Simulation summary

Crystal, Space group, Case, Method, Remark, Result
(110)-oriented Nb surface, Im3̄m, 18.5 Å film, WC, -, density of electronic states g(E) within roughly 0.2 eV on either side of the Fermi level 1.346 states/eV per atom
(001)-oriented rock-salt HfN surface, Fm3̄m, 11.3 Å film, DFT (PBEsol), -, density of electronic states g(E) within roughly 0.2 eV on either side of the Fermi level 0.314 states/eV per atom
(100)-oriented CoSbO₄ surface, I4̄m2, 7.8 Å film, DFT (PBE), -, density of electronic states g(E) within roughly 0.2 eV on either side of the Fermi level 0.394 states/eV per atom; spin polarisation of the electronic states near the Fermi level -57.35 %; maximum site-projected spin moment 1.756 Bohr magnetons
CdI2-type FeI₂, -, "isolated sheet, 3 layers", DFT (PBEsol), -, density of electronic states g(E) within roughly 0.2 eV on either side of the Fermi level 1.450 states/eV per atom; spin polarisation of the electronic states near the Fermi level -100 %; maximum site-projected spin moment 3.279 Bohr magnetons
(001)-oriented Nb₂TaC₃ surface, I4/mmm, 13.5 Å film, DFT (r2SCAN), -, density of electronic states g(E) within roughly 0.2 eV on either side of the Fermi level 0.307 states/eV per atom
HfSeTe, P3m1, "isolated sheet, 2 layers", r2SCAN+rVV10, -, density of electronic states g(E) within roughly 0.2 eV on either side of the Fermi level 0.143 states/eV per atom
(112̄0)-oriented 3R-CaSi₂ surface, R3̄m, 3.8 Å film, WC, -, density of electronic states g(E) within roughly 0.2 eV on either side of the Fermi level 0.373 states/eV per atom
(101)-oriented L10 FeNi surface, P4/mmm, 8.1 Å film, DFT (PBE), -, density of electronic states g(E) within roughly 0.2 eV on either side of the Fermi level 0.844 states/eV per atom; spin polarisation of the electronic states near the Fermi level -63.35 %; maximum site-projected spin moment 2.862 Bohr magnetons
(112̄0)-oriented NbTaTiC₃ surface, P3m1, 9.3 Å film, DFT (r2SCAN), -, density of electronic states g(E) within roughly 0.2 eV on either side of the Fermi level 0.358 states/eV per atom
(101̄0)-oriented InSc₂ surface, P6₃/mmc, 8.6 Å film, DFT (PBEsol), -, density of electronic states g(E) within roughly 0.2 eV on either side of the Fermi level 0.972 states/eV per atom
Pt, Fm-3m, -, PBE+SOC, -, density of electronic states g(E) within roughly 0.2 eV on either side of the Fermi level 1.631 states/eV per atom; mean magnitude of the group velocity on the Fermi surface 3.925 10⁵ m/s
(100)-oriented CuPt surface, C2/m, 14.6 Å film, DFT-LDA, -, density of electronic states g(E) within roughly 0.2 eV on either side of the Fermi level 0.837 states/eV per atom
(101)-oriented YB₂C₂ surface, P4/mbm, 7.3 Å film, DFT (PBEsol), -, density of electronic states g(E) within roughly 0.2 eV on either side of the Fermi level 0.258 states/eV per atom
PtNiGeSi, P21/m, "(010) surface, 3.6 Å film", DFT (r2SCAN), doubtful, density of electronic states g(E) within roughly 0.2 eV on either side of the Fermi level 0.320 states/eV per atom
AuCuSn2, P-3m1, -, DFT (PBEsol), -, density of electronic states g(E) within roughly 0.2 eV on either side of the Fermi level 0.340 states/eV per atom; mean magnitude of the group velocity on the Fermi surface 11.05 10⁵ m/s
(101)-oriented NiRuSi₄ surface, P4/mmm, 12.8 Å film, PW91, -, density of electronic states g(E) within roughly 0.2 eV on either side of the Fermi level 0.358 states/eV per atom
(010)-oriented InSb surface, Pmmn, 6.1 Å film, DFT (PBE), -, density of electronic states g(E) within roughly 0.2 eV on either side of the Fermi level 0.689 states/eV per atom
CrAsBr, P3m1, -, rev-vdW-DF2, doubtful, density of electronic states g(E) within roughly 0.2 eV on either side of the Fermi level 0.201 states/eV per atom; spin polarisation of the electronic states near the Fermi level 40.49 %
Co₂Fe₃, -, "thin film exposing the (0001) face, about 8 Å thick ({111} on the underlying cubic axes)", PW91, -, density of electronic states g(E) within roughly 0.2 eV on either side of the Fermi level 0.879 states/eV per atom; spin polarisation of the electronic states near the Fermi level -60.77 %; maximum site-projected spin moment 2.636 Bohr magnetons
(110)-oriented NiCoMo₂ surface, Pmmm, 6.5 Å film, DFT-LDA, -, density of electronic states g(E) within roughly 0.2 eV on either side of the Fermi level 1.262 states/eV per atom
NiLiO₂, C2/m, -, DFT (PBE), doubtful, density of electronic states g(E) within roughly 0.2 eV on either side of the Fermi level 0.209 states/eV per atom; spin polarisation of the electronic states near the Fermi level 99.45 %
(001)-oriented Au₂Mn surface, I4/mmm, 8.7 Å film, DFT-LDA, -, density of electronic states g(E) within roughly 0.2 eV on either side of the Fermi level 0.642 states/eV per atom; spin polarisation of the electronic states near the Fermi level -39.58 %; maximum site-projected spin moment 3.828 Bohr magnetons
(110)-oriented ordered Zr₀.₅Ti₀.₅Si₂ surface, F222, 6.4 Å film, DFT-LDA, -, density of electronic states g(E) within roughly 0.2 eV on either side of the Fermi level 0.552 states/eV per atom
WTaS₄, Cm, "isolated sheet, 1 layer", DFT-LDA, -, density of electronic states g(E) within roughly 0.2 eV on either side of the Fermi level 0.454 states/eV per atom